First-principles data

lithium magnesium fluoride Li₂MgF₄ (Cmmm, No. 65) / PET-MAD-S 1.6+D3(BJ) (machine-learned potential) / formation enthalpy -3.4 eV atom⁻¹
Cs2YScS4 (P-3m1) / HSE06 hybrid DFT / theoretical energy band gap 2.9 eV